Hf(CH3)Cp2 adsorbed on Hf/N-terminated HfN(100) was studied in rev-vdW-DF2, where its shortest Hf-N distance (adsorbate Hf, surface N) equals 2.34 Å, its shortest bond from adsorbate Hf to surface Hf equals 3.36 Å, its shortest C-Hf distance (adsorbate C, surface Hf) equals 2.44 Å, its shortest H-Hf distance (adsorbate H, surface Hf) equals 2.21 Å, its r_max(Hf–C), adsorbate-internal bonds equals 2.62 Å and its maximum C-C bond length within the adsorbate equals 1.45 Å.